Calculated properties

r2SCAN+rVV10 gives C10H12N4O3 in P21 a density of states effective mass for electrons of 8.8 m_0, an electron effective density of states (Nc) at 300 K of 6.5e+20 cm⁻³, an energy difference between the first and second conduction bands of 0.00 eV, an effective mass of a hole (m*_h) of 16 m_0, a valence-band density-of-states effective mass of 12 m_0 and an effective density of states in the valence band at 300 K of 1.1e+21 cm⁻³.
r2SCAN predicts that Ti3Ni4Ga in P4/mmm, tetragonal has a Ga quadrupolar coupling constant C_Q (absolute value) of 2.55 MHz and a highest ν_NQR(Ga) of 1.28 MHz.
r2SCAN+U predicts that Bi2AuPuO8 in P-1, triclinic has an atomic volume of 14.8 Å3/atom.
r2SCAN gives LaTiB4 in P6/mmm, hexagonal an atomic volume of 10.9 Å3/atom.
r2SCAN gives BaNiIn2 in Cmcm a reflectance at 450 nm of 47 %, a reflectance at 550 nm of 44 %, a reflectance at 633 nm of 46 % and a reflectance at 650 nm of 48 %.
r2SCAN gives NaCaYCdF8 in I-4m2, tetragonal a mean net atomic charge of Na from Bader analysis of 0.91 e, a mean net atomic charge of Ca from Bader analysis of 1.70 e, a mean net atomic charge of Y from Bader analysis of 2.41 e, a mean net atomic charge of Cd from Bader analysis of 1.54 e and a mean net atomic charge of F from Bader analysis of -0.82 e.
r2SCAN gives CaPt3Si2 in C2/m, monoclinic an elastic constant C44 of 41.8 GPa, an elastic constant C55 of 66.2 GPa, an elastic constant C66 of 72.2 GPa, an elastic constant C15 of -11.4 GPa, an elastic constant C25 of 5.1 GPa and an elastic constant C35 of -6.8 GPa.
r2SCAN+rVV10 predicts that ReH6Cl12 in P-1, triclinic has a magnetic moment at the Re site of 0.59 μB.